First-principles data

With r2SCAN meta-GGA, we obtain for the Mn-Pd-Sn compound MnPd15Sn4 (P4/mmm) a Mn 3d contribution to N(EF) in states per eV per Mn atom of 0.20, a Pd 4d contribution to N(EF) in states per eV per Pd atom of 0.41, a Sn 5s contribution to N(EF) in states per eV per Sn atom of 0.069 and a Sn 5p contribution to N(EF) in states per eV per Sn atom of 0.17. With r2SCAN meta-GGA, we obtain for the holmium palladium germanide Ho2PdGe6 (Amm2) a Ho 5d contribution to N(EF) in states per eV per Ho atom of 0.31, a Pd 4d contribution to N(EF) in states per eV per Pd atom of 0.10, a Ge 4s contribution to N(EF) in states per eV per Ge atom of 0.028 and a Ge 4p contribution to N(EF) in states per eV per Ge atom of 0.17.